Relaxed structures from a DFT study of In on Ga's site at the P core of the 30° Shockley partial in GaP (F-43m)

They can include metastable forms and reference structures, such as a clean host or a free molecule. Learned potentials proposed many of the starting structures, and made any amorphous part.

The defect in the dipole's cell (Ga287InP288), relaxed in r2SCAN:
576
Lattice="20.6184 -18.908 0.9328 19.5518 18.908 -0.8187 0 0 15.4207" pbc="T T T"
P 12.016 9.037 -0.345
Ga 27.628 9.866 -0.268
P 16.531 5.89 -0.176
Ga 25.437 6.7 -0.19
P 18.741 9.035 -0.158
P 25.417 9.052 -0.195
Ga 14.258 9.814 -0.228
P 14.284 12.186 -0.207
P 21.075 2.746 -0.059
Ga 16.594 3.527 -0.114
Ga 23.281 3.543 -0.083
P 23.227 5.899 -0.137
Ga 18.758 6.674 -0.142
Ga 20.968 9.824 -0.15
P 20.979 12.183 -0.119
Ga 16.527 12.964 -0.131
Ga 23.206 12.976 -0.143
P 16.585 15.33 -0.051
P 23.244 15.332 -0.074
Ga 18.833 16.128 -0.022
P 12.293 -0.434 0.105
Ga 14.491 0.379 0.056
Ga 21.192 0.389 0.057
Ga 25.836 -2.755 0.242
Ga 12.43 -2.775 0.26
P 30.421 -3.464 0.39
Ga 10.27 -5.875 0.456
Ga 30.406 -5.864 0.481
P 10.222 -3.524 0.463
P 8.068 -6.703 0.579
Ga 5.922 -2.784 0.688
Ga 32.695 -2.781 0.778
P 6.075 -0.425 0.817
Ga 3.885 0.394 0.903
P 32.959 -0.406 1.098
P 39.607 -0.41 1.066
Ga 37.418 0.404 1.114
P 4.047 2.761 1.133
Ga 6.303 3.535 1.194
P 6.386 5.905 1.311
Ga 33.22 3.646 1.394
Ga 30.98 0.644 1.509
P 11.014 2.639 1.521
P 33.214 5.977 1.457
Ga 8.637 6.678 1.477
P 30.992 2.924 1.592
Ga 28.76 6.741 1.62
P 28.749 9.082 1.637
Ga 10.894 9.846 1.556
Ga 13.208 3.498 1.718
P 13.155 5.875 1.659
P 26.56 5.92 1.732
Ga 15.39 6.665 1.736
P 15.384 9.034 1.713
Ga 24.3 9.829 1.742
P 17.726 2.744 1.839
Ga 26.593 3.57 1.774
P 19.884 5.89 1.794
Ga 22.102 6.681 1.787
P 22.081 9.036 1.775
Ga 17.62 9.817 1.765
P 17.639 12.182 1.796
P 24.301 12.18 1.774
Ga 19.873 12.971 1.817
P 24.405 2.752 1.851
Ga 19.942 3.532 1.853
P 19.925 15.333 1.894
Ga 22.162 16.136 1.878
P 15.642 -0.403 1.994
P 22.346 -0.402 1.988
P 28.994 -0.385 1.981
Ga 11.116 0.312 2.016
Ga 17.847 0.387 1.971
Ga 24.552 0.397 1.965
P 18.008 -16.138 2.107
Ga 20.241 -15.342 2.08
P 20.243 -3.542 2.108
Ga 15.757 -2.758 2.117
Ga 22.463 -2.76 2.116
P 20.3 -12.982 2.158
Ga 15.885 -12.164 2.206
Ga 22.537 -12.198 2.171
P 15.877 -9.817 2.234
P 22.556 -9.834 2.201
Ga 24.794 -9.058 2.246
Ga 18.099 -9.036 2.197
P 18.075 -6.682 2.181
P 24.787 -6.688 2.223
Ga 13.607 -5.903 2.246
Ga 20.297 -5.9 2.171
P 13.553 -3.554 2.192
P 26.992 -3.531 2.21
Ga 11.414 -9.033 2.345
Ga 27.022 -5.905 2.293
Ga 29.235 -2.753 2.268
P 29.273 -9.85 2.38
P 11.391 -6.687 2.36
P 31.529 -6.674 2.445
Ga 6.967 -5.93 2.531
Ga 9.171 -2.745 2.477
Ga 33.781 -5.928 2.643
P 6.978 -3.592 2.6
P 33.825 -3.552 2.718
Ga 36.092 -2.782 2.811
P 2.757 -0.402 2.831
Ga 7.159 0.344 2.789
Ga 0.555 0.398 2.89
P 36.257 -0.409 3.012
P 9.248 -0.517 3.09
Ga 34.09 0.454 3.068
P 7.307 2.69 3.143
P 34.247 2.801 3.305
Ga 32.106 6.741 3.406
In 9.728 3.396 3.513
Ga 29.846 3.658 3.546
P 9.766 5.949 3.453
P 29.878 5.985 3.538
P 12.024 9.056 3.512
Ga 12.019 6.675 3.558
Ga 14.262 9.829 3.628
Ga 27.631 9.844 3.582
P 14.359 2.721 3.697
P 27.697 2.787 3.717
Ga 16.58 3.522 3.746
P 16.528 5.885 3.679
P 23.226 5.895 3.714
Ga 18.755 6.671 3.713
Ga 25.435 6.696 3.665
P 18.739 9.032 3.696
P 25.416 9.045 3.659
Ga 20.966 9.82 3.706
P 14.28 12.201 3.65
P 20.975 12.179 3.736
Ga 16.524 12.972 3.722
Ga 23.201 12.972 3.715
P 21.075 2.744 3.789
Ga 23.279 3.541 3.77
P 16.572 15.338 3.804
P 23.236 15.329 3.79
Ga 18.82 16.132 3.83
P 19.003 -0.402 3.899
P 25.663 -0.404 3.924
Ga 14.531 0.361 3.931
Ga 21.204 0.387 3.892
Ga 27.835 0.447 3.88
P 21.329 -16.141 4.001
Ga 23.577 -15.353 4.014
P 16.899 -3.548 4.041
Ga 19.109 -2.759 4.02
P 12.339 -0.427 3.996
Ga 16.929 -15.329 4.051
P 16.968 -12.973 4.122
P 23.643 -12.988 4.1
Ga 19.198 -12.188 4.093
P 19.207 -9.829 4.121
Ga 21.437 -9.048 4.124
P 21.42 -6.687 4.106
Ga 16.952 -5.902 4.106
Ga 23.651 -5.911 4.136
P 23.602 -3.547 4.066
Ga 12.447 -2.777 4.135
Ga 25.829 -2.765 4.106
Ga 25.89 -12.213 4.167
P 12.542 -9.831 4.244
P 25.914 -9.841 4.189
Ga 14.761 -9.042 4.171
P 14.738 -6.695 4.157
Ga 28.156 -9.061 4.294
P 28.163 -6.677 4.25
Ga 10.3 -5.951 4.336
Ga 30.405 -5.878 4.346
P 30.42 -3.479 4.268
P 8.075 -6.725 4.434
P 10.267 -3.62 4.363
Ga 5.91 -2.782 4.56
Ga 32.691 -2.774 4.644
P 6.029 -0.42 4.724
Ga 3.849 0.392 4.798
P 39.565 -0.404 4.905
P 32.927 -0.396 4.967
Ga 37.366 0.406 4.967
P 4.034 2.759 5.025
Ga 6.291 3.53 5.091
P 6.383 5.9 5.175
Ga 33.208 3.642 5.271
P 33.207 5.973 5.32
Ga 30.952 0.646 5.45
Ga 8.633 6.676 5.36
Ga 10.892 9.844 5.417
P 30.978 2.927 5.472
P 13.15 5.859 5.513
Ga 28.753 6.736 5.488
P 28.749 9.071 5.491
P 11.015 2.604 5.599
Ga 13.224 3.478 5.611
P 19.887 5.889 5.647
P 26.552 5.917 5.588
Ga 15.386 6.657 5.59
Ga 22.104 6.676 5.642
P 15.381 9.028 5.565
P 22.078 9.031 5.63
Ga 17.616 9.812 5.62
Ga 24.297 9.818 5.597
P 17.633 12.177 5.647
P 24.293 12.167 5.628
P 17.737 2.744 5.69
P 24.391 2.749 5.705
Ga 19.95 3.532 5.706
Ga 26.577 3.57 5.65
Ga 19.866 12.966 5.67
P 19.909 15.327 5.743
Ga 22.139 16.131 5.732
P 15.717 -0.415 5.837
P 22.317 -0.407 5.839
Ga 17.901 0.388 5.82
Ga 24.511 0.393 5.826
Ga 20.23 -15.343 5.938
P 28.963 -0.393 5.853
P 17.992 -16.138 5.967
P 20.293 -12.982 6.014
Ga 22.531 -12.199 6.028
P 18.072 -6.685 6.036
Ga 20.293 -5.904 6.026
P 13.595 -3.582 6.037
P 20.237 -3.546 5.961
Ga 15.791 -2.771 5.97
Ga 22.455 -2.765 5.971
Ga 11.184 0.271 5.965
Ga 15.88 -12.168 6.066
P 15.873 -9.821 6.091
P 22.551 -9.835 6.057
Ga 24.789 -9.06 6.107
Ga 18.096 -9.04 6.052
P 24.781 -6.691 6.082
Ga 13.63 -5.931 6.098
P 26.982 -3.534 6.074
Ga 29.225 -2.76 6.142
Ga 11.433 -9.098 6.198
P 11.434 -6.772 6.207
Ga 27.016 -5.908 6.155
P 29.27 -9.851 6.258
P 31.527 -6.677 6.309
Ga 6.96 -5.964 6.381
Ga 9.182 -2.908 6.354
Ga 33.775 -5.915 6.504
P 6.957 -3.626 6.46
P 33.811 -3.538 6.589
Ga 36.078 -2.773 6.67
P 2.694 -0.407 6.686
Ga 0.512 0.403 6.732
Ga 7.074 0.374 6.703
P 36.218 -0.401 6.875
P 9.164 -0.623 7.043
Ga 34.029 0.446 7.002
P 7.46 2.716 7.011
P 34.228 2.8 7.182
P 9.765 5.825 7.309
Ga 32.099 6.726 7.281
Ga 9.768 3.425 7.374
Ga 29.844 3.647 7.445
P 29.868 5.979 7.398
Ga 12.007 6.643 7.412
P 12.012 9.03 7.366
Ga 27.626 9.835 7.435
P 16.536 5.89 7.533
Ga 25.434 6.689 7.527
P 25.413 9.037 7.515
Ga 14.254 9.813 7.479
P 14.277 12.187 7.499
P 14.4 2.726 7.565
P 21.076 2.743 7.648
P 27.686 2.78 7.571
Ga 16.612 3.529 7.606
Ga 23.28 3.538 7.633
P 23.224 5.893 7.571
Ga 18.762 6.674 7.567
P 18.74 9.033 7.551
Ga 20.966 9.819 7.561
P 20.97 12.177 7.59
Ga 16.521 12.963 7.574
Ga 23.195 12.966 7.568
P 16.572 15.328 7.649
P 23.216 15.321 7.639
Ga 27.791 0.435 7.737
Ga 18.815 16.128 7.682
P 12.478 -0.473 7.816
P 19.007 -0.403 7.771
P 25.618 -0.404 7.767
Ga 14.629 0.373 7.752
Ga 21.205 0.386 7.761
P 21.313 -16.14 7.86
Ga 16.908 -15.332 7.914
Ga 23.556 -15.346 7.883
P 16.908 -3.552 7.906
P 23.589 -3.551 7.922
Ga 19.116 -2.76 7.881
P 16.96 -12.975 7.983
P 23.636 -12.983 7.958
Ga 19.19 -12.19 7.951
Ga 25.888 -12.22 8.031
P 19.201 -9.831 7.978
P 25.912 -9.845 8.049
Ga 21.431 -9.05 7.981
Ga 14.761 -9.05 8.033
P 14.744 -6.701 8.022
P 21.414 -6.689 7.963
Ga 16.957 -5.907 7.967
Ga 23.643 -5.913 7.993
Ga 12.503 -2.827 7.979
Ga 25.811 -2.761 7.965
P 12.545 -9.847 8.118
P 28.161 -6.673 8.112
P 30.423 -3.469 8.131
Ga 28.151 -9.054 8.159
Ga 10.328 -6.062 8.157
Ga 30.403 -5.864 8.204
P 10.351 -3.757 8.164
P 8.076 -6.739 8.284
Ga 5.88 -2.783 8.408
Ga 32.691 -2.709 8.522
P 5.919 -0.415 8.58
Ga 3.765 0.408 8.645
P 39.569 -0.409 8.754
Ga 37.385 0.404 8.802
P 32.842 -0.35 8.893
P 4.056 2.763 8.866
Ga 6.345 3.504 8.944
P 6.387 5.881 9.034
Ga 33.159 3.624 9.151
P 33.203 5.963 9.192
Ga 8.642 6.64 9.206
P 9.216 -0.626 9.337
P 10.993 2.674 9.348
P 30.949 2.897 9.333
Ga 28.747 6.752 9.338
P 28.747 9.084 9.346
Ga 10.891 9.839 9.269
Ga 13.218 3.509 9.443
P 13.163 5.878 9.365
P 26.555 5.913 9.447
Ga 15.397 6.667 9.444
P 15.384 9.033 9.419
Ga 26.594 3.559 9.519
P 19.889 5.891 9.504
Ga 22.107 6.679 9.5
P 22.082 9.035 9.485
Ga 17.618 9.816 9.475
Ga 24.302 9.825 9.451
P 17.632 12.179 9.503
P 24.301 12.176 9.479
Ga 19.865 12.967 9.526
P 28.879 -0.394 9.646
P 17.745 2.745 9.555
P 24.399 2.75 9.567
Ga 19.956 3.533 9.567
P 19.905 15.328 9.598
Ga 22.135 16.131 9.587
P 15.706 -0.41 9.713
P 22.317 -0.406 9.708
Ga 11.32 0.336 9.677
Ga 17.897 0.388 9.691
Ga 24.512 0.394 9.69
P 17.991 -16.14 9.82
Ga 20.22 -15.34 9.796
P 20.236 -3.546 9.824
Ga 15.796 -2.767 9.831
Ga 22.453 -2.764 9.832
P 20.291 -12.98 9.87
Ga 15.87 -12.172 9.928
Ga 22.527 -12.196 9.887
P 22.547 -9.834 9.913
Ga 18.093 -9.04 9.912
P 18.071 -6.686 9.899
P 24.775 -6.695 9.937
Ga 20.292 -5.904 9.885
P 13.603 -3.582 9.911
P 26.965 -3.541 9.927
Ga 30.929 0.638 9.945
P 15.872 -9.823 9.954
Ga 24.785 -9.062 9.963
Ga 13.631 -5.931 9.96
Ga 27.007 -5.906 10.011
Ga 9.216 -2.904 10.034
Ga 29.191 -2.724 9.974
P 29.277 -9.878 10.102
Ga 11.433 -9.09 10.069
P 11.433 -6.763 10.082
P 31.53 -6.681 10.159
Ga 6.968 -5.944 10.23
P 6.98 -3.6 10.29
Ga 33.781 -5.924 10.351
P 33.834 -3.554 10.426
Ga 36.1 -2.783 10.522
P 2.671 -0.409 10.547
Ga 7.231 0.327 10.452
Ga 0.495 0.404 10.595
P 36.317 -0.421 10.721
Ga 34.138 0.374 10.795
P 7.512 2.678 10.863
P 34.244 2.758 11.021
Ga 32.096 6.751 11.139
Ga 9.795 3.422 11.2
P 9.775 5.823 11.161
P 12.015 9.033 11.22
Ga 29.878 3.718 11.27
P 29.86 6.034 11.258
Ga 12.011 6.648 11.267
Ga 14.257 9.814 11.335
Ga 27.631 9.852 11.291
P 14.373 2.736 11.408
P 27.728 2.768 11.428
P 16.534 5.891 11.388
P 23.229 5.896 11.429
Ga 18.761 6.674 11.423
Ga 25.439 6.698 11.379
P 18.741 9.035 11.406
P 25.418 9.048 11.37
Ga 20.968 9.823 11.416
P 14.28 12.186 11.354
P 20.977 12.182 11.444
Ga 16.523 12.963 11.434
Ga 23.203 12.976 11.42
P 21.081 2.745 11.508
Ga 16.595 3.529 11.456
Ga 23.285 3.54 11.489
P 16.577 15.327 11.514
P 23.239 15.332 11.484
Ga 18.821 16.127 11.544
P 19.001 -0.401 11.641
P 25.613 -0.402 11.642
Ga 14.546 0.379 11.602
Ga 21.204 0.389 11.628
Ga 27.798 0.39 11.585
P 21.322 -16.139 11.708
Ga 23.574 -15.347 11.73
Ga 19.112 -2.758 11.743
P 12.359 -0.427 11.66
Ga 16.901 -15.338 11.764
P 16.964 -12.979 11.836
P 23.64 -12.984 11.811
Ga 19.19 -12.19 11.806
P 19.202 -9.831 11.836
Ga 21.43 -9.048 11.838
P 21.414 -6.688 11.821
Ga 16.954 -5.9 11.828
Ga 23.642 -5.911 11.848
P 23.589 -3.55 11.78
P 16.903 -3.545 11.772
Ga 12.461 -2.783 11.814
Ga 25.81 -2.756 11.818
Ga 25.892 -12.222 11.884
P 25.916 -9.846 11.9
Ga 14.762 -9.038 11.893
P 14.741 -6.692 11.888
P 12.544 -9.821 11.991
Ga 28.159 -9.064 12.004
P 28.169 -6.677 11.957
Ga 10.304 -5.949 11.994
Ga 30.407 -5.852 12.048
P 10.282 -3.616 11.986
P 30.436 -3.453 11.96
P 8.079 -6.717 12.136
Ga 5.912 -2.763 12.255
Ga 32.727 -2.748 12.356
P 6.021 -0.401 12.377
Ga 31.009 0.634 12.444
Ga 3.837 0.391 12.455
P 39.586 -0.411 12.635
P 33.055 -0.416 12.734
Ga 37.401 0.4 12.68
P 4.07 2.754 12.709
Ga 6.359 3.487 12.784
P 6.394 5.872 12.877
Ga 33.191 3.632 12.965
P 33.216 5.969 13.034
P 30.997 2.88 13.137
Ga 8.646 6.641 13.054
Ga 10.891 9.841 13.122
P 10.982 2.681 13.179
P 13.162 5.881 13.222
Ga 28.75 6.767 13.202
P 28.744 9.102 13.213
P 9.079 -0.552 13.251
Ga 13.202 3.51 13.297
Ga 26.601 3.565 13.335
P 26.558 5.921 13.301
Ga 15.396 6.668 13.3
P 15.386 9.035 13.276
P 22.082 9.036 13.34
Ga 17.621 9.817 13.331
Ga 24.301 9.829 13.306
P 24.3 12.179 13.333
P 17.735 2.746 13.403
P 24.406 2.754 13.424
Ga 19.949 3.532 13.419
P 19.887 5.891 13.36
Ga 22.105 6.681 13.353
P 17.64 12.18 13.36
Ga 19.874 12.971 13.381
Ga 22.16 16.134 13.438
P 29.082 -0.338 13.484
Ga 17.854 0.388 13.544
P 19.924 15.331 13.455
Ga 20.227 -15.341 13.644
P 15.646 -0.4 13.566
P 22.325 -0.403 13.575
Ga 11.166 0.327 13.559
Ga 24.522 0.398 13.556
P 17.998 -16.14 13.669
P 20.296 -12.98 13.723
Ga 22.532 -12.194 13.739
Ga 20.294 -5.901 13.742
P 20.238 -3.543 13.683
Ga 15.765 -2.756 13.686
Ga 22.457 -2.761 13.689
Ga 15.88 -12.165 13.777
P 15.876 -9.817 13.809
P 22.553 -9.83 13.766
Ga 24.791 -9.053 13.812
Ga 18.097 -9.036 13.767
P 18.073 -6.681 13.756
P 24.787 -6.684 13.787
Ga 13.61 -5.903 13.812
P 13.563 -3.555 13.756
P 26.996 -3.521 13.769
Ga 29.226 -2.688 13.804
Ga 11.414 -9.027 13.923
P 11.394 -6.682 13.937
Ga 27.022 -5.893 13.854
Ga 9.167 -2.756 13.917
P 29.278 -9.876 13.953
P 31.53 -6.678 14.009
Ga 6.965 -5.937 14.084
P 6.978 -3.602 14.144
Ga 33.784 -5.935 14.21
P 33.837 -3.566 14.287
Ga 7.258 0.357 14.339
Ga 36.1 -2.781 14.384
P 2.742 -0.406 14.391
Ga 0.55 0.399 14.453
P 36.305 -0.415 14.603
Ga 34.139 0.436 14.64
P 7.484 2.712 14.734
P 34.257 2.791 14.865
Ga 9.772 3.441 15.018
P 9.771 5.838 15.018
Ga 32.1 6.755 14.972
Ga 29.88 3.643 15.06
P 29.882 5.98 15.099
Ga 12.01 6.651 15.123
P 14.377 2.737 15.253
P 27.719 2.789 15.274
Ga 27.893 0.443 15.37
P 18.986 -0.399 15.485
P 25.699 -0.394 15.481
P 21.325 -16.141 15.556
Ga 23.57 -15.351 15.565
Ga 16.927 -15.33 15.616
P 16.889 -3.541 15.62
P 23.608 -3.542 15.632
Ga 19.102 -2.756 15.594
P 16.973 -12.973 15.688
P 23.644 -12.986 15.661
Ga 19.199 -12.187 15.66
Ga 25.894 -12.217 15.724
P 19.21 -9.828 15.689
P 25.916 -9.842 15.747
Ga 14.757 -9.031 15.742
Ga 21.439 -9.046 15.691
P 14.729 -6.682 15.734
P 21.424 -6.684 15.674
Ga 16.946 -5.896 15.678
Ga 23.654 -5.906 15.7
P 12.535 -9.81 15.827
Ga 28.156 -9.054 15.849
P 28.165 -6.671 15.807
